{"compound": "surface oxygen on a monolayer Pt film on Ru(0001) after 1000 × 10⁻⁶ Torr·s of O2 at 250 K", "method": "the mean of r²SCAN and BEEF-vdW", "adsorption energy of the last O atoms [eV]": -0.37, "mean O adsorption energy [eV]": -0.31}
{"compound": "chemisorbed oxygen on Nb(110) dosed at 400 K with 13.1 L of O2", "method": "BEEF-vdW (VASP)", "adsorption energy of the last O atoms [eV]": -3.38, "mean O adsorption energy [eV]": -4.22}
{"compound": "oxygen on Pt(111) at +2% strain, after 1000 L of O2 at 250 K", "method": "the mean of r²SCAN and BEEF-vdW", "adsorption energy of the last O atoms [eV]": -1.24, "mean O adsorption energy [eV]": -1.24}